DFT results

According to DFT (r2SCAN), GaInV10 (space group C2/m, No. 12) ((100) biaxial strain, ε = -1%) has an a of 8.791 Å, a b lattice parameter of 6.133 Å, a c lattice constant of 6.493 Å, a calculated density of 6.959 g/cc, an average nearest-neighbor distance of 2.487 Å and a shortest Ga–neighbor distance in the first coordination shell of 2.680 Å.
According to HISS, Y2AgAuS4 (space group Pm) has an electron band mass of 0.37 m_0.
At the r2SCAN+rVV10 level, Sn2ReMoS8 (space group P3m1) shows an atomic volume of 20.3 A^3/atom.
At the hybrid DFT (HSE06) level, Mg2CaAs2O8 (space group P-3, No. 147) shows a formation energy per atom of -2.19 eV per atom.
According to hybrid DFT (HSE06), VTlK2Se4 (space group I-42m, No. 121) has a calculated direct band gap of 2.211 eV.
At the DFT (r2SCAN) level, rock-salt ZnO (space group Fm-3m) (-1% uniaxial strain along [111]) shows a strain energy per atom of 0.744 meV/atom and a uniaxial stress σ (positive in tension) of -2.442 GPa.
According to OFR2, Ta2WV2 (space group R-3m, No. 166) has a DOS near EF (about ±0.2 eV) of 1.331 states/eV per atom.
At the DFT (PBEsol) level, Ga2In3As4Sb (space group R3m, No. 160) ((0001) biaxial strain, ε = +2%) shows a lowest ω_opt(Γ) (< 0 if imaginary) of 28.36 1/cm.
At the DFT (r2SCAN) level, CaSr3SiGeO8 (space group C2, No. 5) (remark: doubtful) shows a mh* (harmonic average over directions) of 2.269 m_0.
At the DFT (PBEsol) level, YSi2 (space group P6/mmm) shows a DOS near EF (about ±0.2 eV) of 0.579 states/eV per atom and an average Fermi velocity of 6.970 10⁵ m/s.
At the DFT (PBEsol) level, CoNb5 (space group P2/m, No. 10) shows an atomic volume of 16.2 A^3/atom.
According to DD-RSH-CAM, Cs2H4AsP (space group Imm2, No. 44) has a calculated VBM–CBM gap of 3.49 eV.
At the DFT (r2SCAN) level, Lu2AsBi (space group R-3m) (-1.2% biaxial strain in the (0001) plane) shows a DOS near EF (about ±0.2 eV) of 0.149 states/eV per atom, a strain energy per atom of 3.103 meV/atom and a mean in-plane normal stress in the tension-positive convention of -1.593 GPa.
According to r2SCAN+D3(BJ)-ATM, Au2HgSiS3Te (space group Cm) (remark: doubtful: it relaxed to a cell whose proportions differ from the given one's by over 8%) has an atomic volume of 24.2 A^3/atom.
At the DFT-LDA level, W4NbC5 (space group Amm2) shows a DOS near EF (about ±0.2 eV) of 0.330 states/eV per atom.
At the N12 level, CdNi4Sc (space group F-43m, No. 216) shows a calculated VBM–CBM gap of 0.00 eV.